First-principles data

gas-phase dissociative electron attachment e⁻ + GeMe3Cl → GeMe3 + Cl⁻ / CCSD(T)//ωB97X-D3(BJ) (remark: not checked against measurements) / thermochemical threshold energy at 0 K: 0.98 eV
Ti3Rh2In3 [P-62m, #189], r2SCAN-optimized geometry / r²SCAN+SOC + Boltzmann transport with a constant relaxation time (remark: the same calculation in r2SCAN missed its lab check on Hall coefficients for a constant mean free path; a component's sign depends on the scattering that is assumed; so anisotropic that a polycrystal's value can lie far from the mean) / ordinary weak-field Hall coefficient at 295 K (negative if electron-like) (field along a): 2.32 ×10⁻¹⁰ m³/C / ordinary weak-field Hall coefficient at 295 K (negative if electron-like) (field along c): -8.43 ×10⁻¹⁰ m³/C / ordinary weak-field Hall coefficient at 295 K (negative if electron-like) (averaged over directions): -1.27 ×10⁻¹⁰ m³/C
reaction [YCl2(H2O)6]⁺ ⇌ [YCl2(OH)(H2O)4] + H2O + H⁺ in aqueous solution / r²SCAN-D4/SMD//B3LYP-D4 with 12 explicit outer waters (remark: the same calculation in ωB97M-V/SMD missed its lab check; the method's mean absolute error on like measurements is 2.6 log units; a species may have a lower form) / pKa at 25 °C: 5.5
gaseous CoCl2(SMe2), name: dichloro(dimethyl sulfide)cobalt / binary-encounter-Bethe (BEB) theory on Hartree-Fock orbitals with an ωB97M-V threshold (remark: not checked against measurements; Hartree-Fock's electronic state may differ from DFT's) / peak total electron-impact ionization cross section: 17.7 Å² / electron energy at the peak of the ionization cross section: 74 eV
clean tungsten (110) surface, reaction [S]* + Ta(NMe2)5 → NMe2* + [S]Ta(NMe2)4* (Ta(NMe2)5 = pentakis(dimethylamido)tantalum) at a full inhibitor layer of butanethiol (bound by BuSH → C4H9* + S* + ½ H2; 2.7 per nm²), less one molecule per cell,, 1.48 nm² supercell / r²SCAN+rVV10 (remark: not checked against measurements; from a constrained structure, not a true saddle) / transition-state energy (relative to the separated reactants): -0.16 eV / activation barrier (from the adsorbed state): 1.07 eV
amorphous indium gallium oxide with an atomic In:Ga ratio of 1:2, Ga atom (bonded to 4 O; 3.41 Å from the defect) at an O vacancy holding one H (charge -1; as H on metal; the missing O was bonded to 2 In and 2 Ga; nearest metals Ga at 1.9 Å, Ga at 2.4 Å, In at 2.5 Å, In at 2.6 Å and In at 2.7 Å) / HSE06 on r²SCAN geometries (remark: such values missed their lab check; a learned potential made the glass; metals trap two of the electrons, and in HSE06 such forms are almost never as stable as charge +1) / quadrupole coupling C_Q of ⁷¹Ga: -12.0 MHz
a-Al2O3 slab with 7.2 surface OH per nm², GaCl3 adsorbed on a full inhibitor layer of (dimethylamino)trimethylsilane (bound by SiMe3(NMe2) + H* → SiC3H9* + C2H7N; 2.7 per nm²), 1.11 nm² supercell, gas pressure 10 Pa / transition-state theory on ωB97M-V//r²SCAN+rVV10 (remark: not checked against measurements; one patch of a glass that a learned potential made; the slab has a lower form; with estimated vibrations) / log10 of the equilibrium fractional coverage by the intact molecule, ignoring reactions (250 °C): -0.2
Be-doped wurtzite ZnO with Be on 33.3% of cation sites, fully relaxed, single Zn32Be16O48 SQS / r²SCAN+rVV10 (remark: not checked against measurements) / static permittivity perpendicular to c (at fixed strain): 8.79 / static permittivity along c (at fixed strain): 9.71
reaction MoH2Cp2* → MoH2(cyclo[CCHCHCHCH])(Cp)* + H* on Mo(110) precovered with 4.6 H per nm², surface cell area 1.75 nm² / rev-vdW-DF2 (remark: this method missed its lab check on clean surfaces' barriers) / activation barrier from the adsorbed reactant: 0.92 eV / energy of the transition state relative to the gas-phase reactant: -3.56 eV
(110) facet of α-PdCl2, reaction Pd(NH3)2* + 2 Cl* → Pd vacancy + PdCl2(NH3)2(g) at a top Pd atom (originally bonded to 4 Cl), 1.55 nm² surface cell / rev-vdW-DF2//r²SCAN+rVV10 (remark: not checked against measurements) / desorption energy of the etch product: 2.84 eV
gas-phase reaction Co(CO)3(NO) → Co(CO)2(NO) + CO / ωB97M-V//PBE0-D3(BJ) (remark: this method missed its lab check; spin-contaminated) / reaction enthalpy at 298 K: 116.7 kJ/mol
anatase TiO2 with 1 Ta for Ti and 1 N for O in 8 formula units, lowest arrangement found, stress-free / r²SCAN+rVV10 (remark: this method missed its lab check; these methods wrongly put other TiO2 phases below rutile) / energy relative to the rutile phase: -11.6 meV per formula unit